DFT results

Co3IrSb4Te4 (R3, no. 146); vdW-DF3-opt1; energy of mixing from IrSbTe and CoSbTe in the P213 structure 6.478 meV/atom
CoIrSb2Te2 (P21); ωB97X (remark: doubtful: it includes the strain energy of another functional's geometry); energy of mixing from IrSbTe and CoSbTe in the P213 structure 10.41 meV/atom